| crystal | space group | system | method | result |
|---|---|---|---|---|
| ordered Sn0.5Ge0.5 | No. 69 | +0.75% shear strain between [010] and [100] | PW91 | DOS within ~0.2 eV of E_F 0.403 states/eV per atom |
| Ge3Si3N8 | P-6 | -3% uniaxial strain along [11-20], other dimensions held | HSE06@PBE | computed lowest direct band-gap energy E_dir 5.037 eV |